First-principles data

Calculations on In3Al2As4Sb (space group Imm2, #44) with HISS+SOC yield a volume per atom of 26.8 A^3/atom.
Calculations on Zr3Mo (space group Immm, #71) with HSE03 yield a volume per atom of 21.1 A^3/atom.
With PET-MAD-S 1.6 (machine-learned potential), we obtain for MgCd3Se2Te2 (space group Amm2) a volume per atom of 31.4 A^3/atom.
With HISS, we obtain for CrGe (space group P213, #198) (remark: doubtful) a volume per atom of 16.8 A^3/atom.
With HSE06, we obtain for ordered Mg0.6Zn0.4O (space group R-3m, #166) a volume per atom of 9.5 A^3/atom.
Calculations on CsRbS (space group R-3m, #166) with PBEsol yield a volume per atom of 40.4 A^3/atom.
Calculations on V3Cu2 (space group I4/mmm, #139) (under an applied pressure of 9 GPa) with r2SCAN+D3(BJ) yield a volume per atom of 11.8 A^3/atom.
With r2SCAN, we obtain for InSnSb (space group F-43m, #216) a volume per atom of 32.3 A^3/atom.
Calculations on Cd2C3 (space group C2/m, #12) with PBEsol yield a volume per atom of 14.7 A^3/atom.
With SCAN, we obtain for HgCdSSe (space group P63mc, #186) a volume per atom of 27.2 A^3/atom.
With rev-vdW-DF2, we obtain for BiSbIn2O6 (space group Pmn21, #31) a volume per atom of 13.8 A^3/atom.
Calculations on PbSi6C7 (space group R3m, #160) with PET-OMAD-S (machine-learned potential) yield a volume per atom of 11.3 A^3/atom.